We ran r²SCAN on Hf3GeO8 (I-42m) and found that its minimum coincidence cell area A_min on Si(111) (misfit ≤ 2%) is 205 Å² and its misfit strain for the best simple lattice match to Si(111) is 9.2 %. When aluminum tantalate (C2/m) is calculated with r²SCAN, the minimum coincidence cell area A_min on Si(111) (misfit ≤ 2%) is 39 Å² and the misfit strain for the best simple lattice match to Si(111) is 1.9 %. When Mn6GeSi (P4/mmm) is calculated with r²SCAN, the minimum coincidence cell area A_min on Si(111) (misfit ≤ 2%) is 205 Å² and the misfit strain for the best simple lattice match to Si(111) is 3.4 %.